Ba3GeO [Pnma], (001) surface, 3.7 Å film
functional: HSE06
surface energy: 0.50 J/m2

Ti4TaAl5 [P4/mmm], (110) surface, 4.0 Å film
functional: PBEsol
surface energy: 1.92 J/m2

NbCuTe2 [No. 11], (001)-oriented surface, slab thickness = 20.6 Å
functional: MACE-MPA-0 (machine-learned potential)
surface energy: 0.45 J/m2

Ta3W2Ru [No. 123], (110)-oriented surface, slab thickness = 9.0 Å
functional: PET-OMat-S (machine-learned potential)
surface energy: 2.79 J/m2

Ti3Nb3GeSi2 [No. 189], (10-10)-oriented surface, slab thickness = 5.9 Å
functional: SG4
remark: doubtful: it includes the strain energy of another functional's geometry
surface energy: 2.89 J/m2

ordered InP0.5As0.5 [No. 8], (010)-oriented surface, slab thickness = 10.6 Å
functional: r2SCAN+D3(BJ)-ATM
remark: doubtful: it includes the strain energy of another functional's geometry
surface energy: 0.74 J/m2

U2AsN2 [No. 164], (11-20)-oriented surface, slab thickness = 7.6 Å
functional: PBEsol
surface energy: 1.63 J/m2

Pb2CGe [No. 160], (11-20)-oriented surface, slab thickness = 4.0 Å
functional: PET-MAD-S 1.6 (machine-learned potential)
surface energy: 0.51 J/m2

CsCO3 [No. 167], (11-20)-oriented surface, slab thickness = 11.9 Å
functional: MACE-MPA-0 (machine-learned potential)
surface energy: 0.20 J/m2

RbBeF3 [No. 19], (001)-oriented surface, slab thickness = 18.8 Å
functional: r2SCAN
surface energy: 0.16 J/m2

BaPtGe3 [No. 107], (100)-oriented surface, slab thickness = 9.1 Å
functional: PBEsol
surface energy: 0.86 J/m2

NbPt3 [No. 59], (100)-oriented surface, slab thickness = 6.8 Å
functional: r2SCAN
surface energy: 1.91 J/m2

K2Li2HfSe4 [No. 12], (010)-oriented surface, slab thickness = 6.0 Å
functional: HSE06
surface energy: 0.52 J/m2

BaMgAuZn [No. 160], (11-20)-oriented surface, slab thickness = 7.0 Å
functional: rev-vdW-DF2
remark: doubtful: it includes the strain energy of another functional's geometry
surface energy: 0.70 J/m2

CaC4O4 [I41/amd], (110) surface, 9.7 Å film
functional: rVV10
remark: doubtful: it includes the strain energy of another functional's geometry
surface energy: 0.52 J/m2

ordered Hf0.8Zr0.2C [No. 87], (110)-oriented surface, slab thickness = 20.7 Å
functional: PET-OMat-S (machine-learned potential)
surface energy: 2.55 J/m2

RhNiCu2 [R-3m], (11-20) surface, 3.9 Å film
functional: r2SCAN
surface energy: 2.10 J/m2

ScIrCoIn [No. 216], (110)-oriented surface, slab thickness = 6.7 Å
functional: r2SCAN
surface energy: 1.77 J/m2

Mn5Fe2 [C2/c], (001) surface, 9.4 Å film
functional: PET-OMat-S (machine-learned potential)
surface energy: 2.98 J/m2

TaNbMoP3 [Cm], (010) surface, 4.9 Å film
functional: PBEsol
surface energy: 2.52 J/m2

TaW3 [No. 71], (010)-oriented surface, slab thickness = 9.0 Å
functional: HSE06
remark: doubtful: it includes the strain energy of another functional's geometry
surface energy: 3.55 J/m2

CsCl-type LaTl [No. 221], (110)-oriented surface, slab thickness = 5.5 Å
functional: HSE06
remark: doubtful: it includes the strain energy of another functional's geometry
surface energy: 0.75 J/m2

RbAlSbH [No. 160], (11-20)-oriented surface, slab thickness = 8.7 Å
functional: HSE06
surface energy: 0.36 J/m2

ordered In0.5Ga0.5P0.5Sb0.5 [No. 156], (11-20)-oriented surface, slab thickness = 4.2 Å
functional: r2SCAN
surface energy: 0.27 J/m2